Calculated properties

PBEsol predicts that Nb6Si5 (space group #15) has a density of states within about 0.4 eV of the Fermi level of 0.532 states/eV per atom. PBEsol gives Rh8Ni6SnGe (space group #65) a density of states within about 0.4 eV of the Fermi level of 1.414 states/eV per atom, a spin polarisation near the Fermi level of -5.83 %, a shear modulus (Hill average) of 89.57 GPa, a Young's modulus (Hill average) of 238.6 GPa, a highest zone-centre vibration of the computed cell of 282.9 cm⁻¹ and a largest spin moment on one atom of 0.447 μB. HSE06 predicts that the Ag_V defect in A15 V3Sn (on 1 of 24 sublattice sites) has a density of states within about 0.4 eV of the Fermi level of 0.646 states/eV per atom. HSE06 gives the Se_Te defect (next to 3 Ag and 3 Sb) in Ag4GeSb3Te8 (space group #166) (on 1 of 16 sublattice sites) a density of states within about 0.4 eV of the Fermi level of 0.219 states/eV per atom. MS1 predicts that the neutral H_i defect in TiMo5Pt2 (space group #115) (periodic cell with 32 atoms) has a density of states within about 0.4 eV of the Fermi level of 0.930 states/eV per atom. vdW-DF2 predicts that Ca2Pd3Ag (space group #166) has a density of states within about 0.4 eV of the Fermi level of 0.400 states/eV per atom. HISS predicts that MoPt2SiGe2 (space group #26) has a density of states within about 0.4 eV of the Fermi level of 0.169 states/eV per atom. PBEsol predicts that Mg3YScCo2 (space group C2/m) has a density of states within about 0.4 eV of the Fermi level of 0.824 states/eV per atom and an energy of mixing from Mg3Y2Co2 and Mg3Sc2Co2 in the Cmmm structure of 13.02 meV/atom. optB88-vdW predicts that W substituting for Si in Co3Si (space group P63/mmc) (1 in 6) has a density of states within about 0.4 eV of the Fermi level of 1.251 states/eV per atom. r2SCAN gives the neutral V_Ag defect (site 4 of 5) in Au5Ag7 (space group #25) (periodic cell with 36 atoms) a density of states within about 0.4 eV of the Fermi level of 0.268 states/eV per atom. r²SCAN+SOC gives a neutral Sn interstitial in CaIrSn3 (space group I4mm) (25-atom cell) a density of states within about 0.4 eV of the Fermi level of 0.344 states/eV per atom. r2SCAN predicts that Cl substituting for Te (12-fold site) in Pd20Te7 (space group R-3) (1 in 14) has a density of states within about 0.4 eV of the Fermi level of 0.456 states/eV per atom. AM05 predicts that the Ru_Y defect (17-fold site) in YSi3 (space group #139) (on 1 of 8 sublattice sites) has a density of states within about 0.4 eV of the Fermi level of 0.368 states/eV per atom. r2SCAN predicts that Ba3Cu4Sb4 (space group C2/m) has a density of states within about 0.4 eV of the Fermi level of 0.212 states/eV per atom. LAK gives the neutral V_Y defect in MgYAu2 (space group #123) (periodic cell with 32 atoms) a density of states within about 0.4 eV of the Fermi level of 0.449 states/eV per atom. r2SCAN gives the neutral v_V defect (site 1 of 2) in V2HfTa2C5 (space group #160) (periodic cell with 40 atoms) a density of states within about 0.4 eV of the Fermi level of 0.332 states/eV per atom.